Within DFT-r2SCAN, a neutral vanadium-on-Ru antisite defect in VRuIr6 in P4/mmm, no. 123 (32-atom host supercell, chemical potentials taken from the elemental phases) is found to have a formation energy of -2.1 eV. Within PET-OMat-S (machine-learned potential), the neutral point defect Vac_Co in CoPt2Ni in Pmm2, no. 25 (32-atom host supercell, chemical potentials taken from the elemental phases) is found to have a formation energy of 1.3 eV. The neutral point defect Vac_B (site 3 of 3) in GaBPSb in Cm, no. 8 (24-atom host supercell, chemical potentials taken from the elemental phases) was studied in DFT-HSE06 (remark: doubtful: it includes the strain energy of another functional's geometry), where its formation energy equals 0.6 eV. Within PET-OMat-S (machine-learned potential), the neutral point defect Co_Ag in Co2AgAl2 in R3m, no. 160 (35-atom host supercell, chemical potentials taken from the elemental phases) is found to have a formation energy of 0.2 eV. The neutral point defect Vac_Pd (14-fold site) in La2Pd5Ge2 in P4/mmm, no. 123 (36-atom host supercell, chemical potentials taken from the elemental phases) was studied in DFT-HSE06 (remark: doubtful: it includes the strain energy of another functional's geometry), where its formation energy equals 2.0 eV. Within MACE-MPA-0 (machine-learned potential), the neutral point defect Vac_La (site 2 of 5) in MgLa14Bi in P4/mmm, no. 123 (32-atom host supercell, chemical potentials taken from the elemental phases) is found to have a formation energy of 1.5 eV. Within PET-OMAD-S (machine-learned potential), a neutral N interstitial in Sc4GeSe3 in I4/mmm (32-atom cell, from the pure elements) is found to have a formation energy of 0.2 eV. The neutral point defect Vac_Hf in HfNi7As2 in I4/mmm, no. 139 (50-atom host supercell, chemical potentials taken from the elemental phases) was studied in optB86b-vdW (remark: doubtful: it includes the strain energy of another functional's geometry), where its formation energy equals 3.8 eV. Within MACE-MPA-0+D3(BJ) (machine-learned potential), the neutral point defect Vac_N (next to 2 Al, 1 Ga and 3 Sc) in Sc2GaAlN4 in C2/m, no. 12 (32-atom host supercell, chemical potentials taken from the elemental phases) is found to have a formation energy of 4.0 eV. The neutral point defect Vac_S (site 2 of 3) in Cd6S5Se in C2, no. 5 (36-atom host supercell, chemical potentials taken from the elemental phases) was studied in r2SCAN+SOC (remark: doubtful: it includes the strain energy of another functional's geometry), where its formation energy equals 3.0 eV. The neutral point defect Vac_K (6-fold site) in K2SnSeTe in P-1, no. 2 (30-atom host supercell, chemical potentials taken from the elemental phases) was studied in DFT-PBEsol, where its formation energy equals 2.2 eV. Within DFT-HSE06, the neutral point defect Vac_P in RhAgP2O8 in C2/m, no. 12 (36-atom host supercell, chemical potentials taken from the elemental phases) (remark: doubtful: it includes the strain energy of another functional's geometry) is found to have a formation energy of 10.4 eV. Within PET-OMat-S (machine-learned potential), the neutral point defect H_i in ZrPtSe2Te2 in P-3m1, no. 164 (24-atom host supercell, chemical potentials taken from the elemental phases) (remark: doubtful: it includes the strain energy of another functional's geometry) is found to have a formation energy of 0.7 eV. Within DFT-PBEsol, the neutral point defect H_i in RuPt2 in I4/mmm, no. 139 (supercell size: 27 atoms, chemical potential limit: Ru-rich) is found to have a formation energy of 0.6 eV. The neutral point defect Mg_Sn in Mg2Au4CuSn in R-3m, no. 166 (32-atom host supercell, chemical potentials taken from the elemental phases) was studied in r2SCAN+SOC, where its formation energy equals -1.2 eV. Within MACE-MPA-0 (machine-learned potential), the neutral point defect Vac_Se (site 3 of 3) in Pb3SnSe4 in Pmn21, no. 31 (32-atom host supercell, chemical potentials taken from the elemental phases) is found to have a formation energy of 2.0 eV. Within DFT-r2SCAN, the neutral point defect Va_Ta (site 1 of 3) in VTaC2 in P3, no. 143 (36-atom host supercell, chemical potentials taken from the elemental phases) is found to have a formation energy of 7.4 eV. The neutral point defect Vac_Hf (next to 2 C and 1 N) in Hf8C3N2 in C2/m, no. 12 (26-atom host supercell, chemical potentials taken from the elemental phases) was studied in DFT-PBEsol, where its formation energy equals 4.1 eV. The neutral point defect Vac_Se (site 2 of 5) in CdZn5SSe5 in P3m1, no. 156 (36-atom host supercell, chemical potentials taken from the elemental phases) was studied in DFT-HSE06 (remark: doubtful: it includes the strain energy of another functional's geometry), where its formation energy equals 3.8 eV. Within SevenNet-l3i5 (machine-learned potential), the neutral point defect Vac_Cd (site 3 of 5) in Cd5STe4 in Cm, no. 8 (30-atom host supercell, chemical potentials taken from the elemental phases) is found to have a formation energy of 1.5 eV. The neutral point defect Ag_Cu in Ag2CuAl2 in R3m, no. 160 (35-atom host supercell, chemical potentials taken from the elemental phases) was studied in PET-OMat-S (machine-learned potential), where its formation energy equals 0.0 eV. Within DFT-PBEsol, the neutral point defect Vac_Se in HfSe in P63/mmc, no. 194 (supercell size: 36 atoms, chemical potential limit: Se-rich) is found to have a formation energy of 4.0 eV. Within DFT-PBEsol, a neutral O vacancy in Ba2ZnO2Cl2 in C2/m (28-atom cell, from the pure elements) is found to have a formation energy of 4.4 eV. Within DFT-PBEsol, the neutral point defect Vac_Ni (next to 8 Mo and 4 W) in W3Mo3Ni2 in P4mm, no. 99 (32-atom host supercell, chemical potentials taken from the elemental phases) is found to have a formation energy of 3.1 eV. Within PET-OMat-S (machine-learned potential), the neutral point defect Ni_Si in HfNi4Si2 in P42/mnm, no. 136 (28-atom host supercell, chemical potentials taken from the elemental phases) is found to have a formation energy of 1.8 eV. Within optB88-vdW, a neutral vanadium-on-Ru antisite defect in V7Ru in Im-3m, no. 229 (supercell size: 32 atoms, chemical potential limit: Ru-rich) (remark: doubtful: it includes the strain energy of another functional's geometry) is found to have a formation energy of 1.3 eV. Within optPBE-vdW, the neutral point defect Vac_In (site 3 of 3) in In3Al5N8 in Cm, no. 8 (48-atom host supercell, chemical potentials taken from the elemental phases) (remark: doubtful: it includes the strain energy of another functional's geometry) is found to have a formation energy of 5.3 eV. A neutral Sn-on-Cu antisite in Pd2CuSn in P4/mmm (32-atom cell, from the pure elements) was studied in DFT-r2SCAN (remark: doubtful), where its formation energy equals 0.9 eV. Within DFT-r2SCAN, a neutral Co vacancy (next to 4 Co, 4 Rh and 4 W) in TiWRh3Co3 in P-4m2 (32-atom cell, from the pure elements) is found to have a formation energy of 2.1 eV. Within PET-MAD-S 1.6 (machine-learned potential), the neutral point defect Rh_i in Ba2Rh in P-3m1, no. 164 (supercell size: 36 atoms, chemical potential limit: Rh-rich) (remark: doubtful: the cells may differ in a second way, such as a distortion that only some of them made, so their differences needn't come from the stated change) is found to have a formation energy of 0.6 eV. A neutral Ge vacancy in YNiGe in Pnma (24-atom cell, from the pure elements) was studied in DFT-r2SCAN, where its formation energy equals 3.0 eV. Within SCAN+rVV10, the neutral point defect O_i in Hf4CuSi in P4/mcc, no. 124 (24-atom host supercell, chemical potentials taken from the elemental phases) (remark: doubtful: it includes the strain energy of another functional's geometry) is found to have a formation energy of -4.8 eV.